DFT results

formula; symmetry; case; measured; theory; remark; result
NiPdCo2; P-6m2; (11-20) surface, t_film = 6.4 Å; -; hybrid DFT (HSE06); doubtful: it includes the strain energy of another functional's geometry; surface formation energy 1.32 J/m²
Si; P21/m; (010) surface, hydrogen-terminated film, 11.5 Å thick; bulk Si (cubic, Fd-3m): band gap 1.11 eV; DFT (PBEsol); -; theoretical energy gap 1.38 eV
ordered BaIn0.5Ga1.5; Fmmm; -; -; DFT (r2SCAN); -; density of states N(E) averaged over approximately EF ± 0.4 eV 0.547 states/eV per atom
ZnCu2Au; Pmm2; In-for-Zn substitution (In(Zn)), sublattice concentration 1/8; -; vdW-DF2; -; density of states N(E) averaged over approximately EF ± 0.4 eV 0.286 states/eV per atom
V4Mo; -; (0001) film, about 9 Å thick ({111} on the underlying cubic axes), with Ti for the outermost V; -; DFT (PBEsol); -; magnetic moment 0.23 μ_B/atom
TiHf2Mg3N6; -; (100)-oriented slab, thickness t ≈ 13 Å (ordered-cell indices), Zn substitution at the outermost Mg sites; -; HISS; -; conduction band minimum below the vacuum level 2.60 eV
PtCuAl4; C2/m; (100) surface, 20.2 Å film; -; r2SCAN+D3(BJ)-ATM; -; work function φ 4.23 eV
ordered Cd0.125Hg0.125Zn0.75Te; Cm; -; -; DFT (PBEsol); -; E_f -0.34 eV/atom